In4Bi3SbS4 in P1 by PET-OMat-S+D3(BJ) (machine-learned potential) → Voigt–Reuss–Hill shear modulus 10.55 GPa, aggregate Young's modulus Y (VRH) 26.64 GPa, highest Gamma-point phonon wavenumber of the calculated cell 264.8 cm^-1, alloy formation enthalpy from the C2/m parent compounds InSbS and InBiS 0.108 meV per atom, Poisson's ratio (Voigt–Reuss–Hill average) 0.263
VCr3W2 in Amm2, #38 by HSE06 → theoretical band gap 0.00 eV